DFT results

Calculations on MgAg2SnSe4 (space group I-4) with r2SCAN+SOC yield an E_f of -0.59 eV/atom.

With r2SCAN, we obtain for Pb3Si13 (space group R3m) an E_f of 0.25 eV/atom.

Calculations on InGaPSb (space group R3m) with r2SCAN yield an E_f of -0.18 eV/atom.

Calculations on Ce4CuPt3In2 (space group Amm2) with MS1 yield an E_f of -0.85 eV/atom.

With PBEsol, we obtain for VSn3S6Se2 (space group C2) an E_f of -0.45 eV/atom.

With HSE06, we obtain for TaGe (space group P63/mmc) (remark: doubtful: it includes the strain energy of another functional's geometry) an E_f of -0.17 eV/atom.

Calculations on La4AsTe3 (space group R-3m) with r2SCAN yield an E_f of -1.88 eV/atom.

Calculations on Ba3Ga2Ge2 (space group Immm) with PBEsol yield an E_f of -0.59 eV/atom.